Calculated properties

[rev-vdW-DF2//r2SCAN+rVV10] clean Mo(110), reaction [C4H9O3P]H* + MoF6 → [C4H9O3P]MoF5* + HF at a full inhibitor layer of butylphosphonic acid (bound by BuPO3H2 → PC4H10O3* + ½ H2; 5.9 per nm²), 1.54 nm² cell (remark: not checked against measurements; from a constrained structure, not a true saddle; its electronic state is in doubt): transition-state level, with the zero of energy at the separated reactants = 3.55 eV
[transition-state theory on r2SCAN+rVV10] clean W(110), reaction MoO2Cl2 → MoOCl2* + O* at a full inhibitor layer of aniline (bound by aniline → C6H6N* + ½ H2; 2.7 per nm²), 1.48 nm² cell, gas at 10 Pa (remark: not checked against measurements; a higher saddle may lie on the way; from a constrained structure, not a true saddle; other bonds change too; the product can fall back, so it assumes a further step that takes 1 s; with estimated vibrations): log10 of the net turnover frequency in s⁻¹ at 250 °C, neglecting competing reactions = 4.0, log10 of the net turnover frequency in s⁻¹ at 400 °C, neglecting competing reactions = 3.4, log10 of the net turnover frequency in s⁻¹ at 550 °C, neglecting competing reactions = 2.8
[r2SCAN+rVV10] hydroxylated monoclinic HfO2(-111), with 2.3 terminal OH and 2.3 bridging OH per nm², Mo(CO)6 adsorbed, 1.31 nm² cell: adsorption-induced change in cell dipole moment, positive with the positive end outward = 0.26 e Å, adsorption-energy ZPE correction = 0.03 eV, harmonic adsorption entropy at 250 °C and 1 bar = -185 J/(mol K)
[rev-vdW-DF2//r2SCAN+rVV10] clean Cu(100), reaction [C6H6N]* + Hf(NMe2)4 → NMe2* + [C6H6N]Hf(NMe2)3 (Hf(NMe2)4 = tetrakis(dimethylamido)hafnium) at a full inhibitor layer of aniline (bound by aniline → C6H6N* + ½ H2; 3.9 per nm²), 1.01 nm² cell (remark: not checked against measurements; a surface atom is drawn up, over an unknown barrier): energy change of reaction from isolated reactants to adsorbed products = 0.99 eV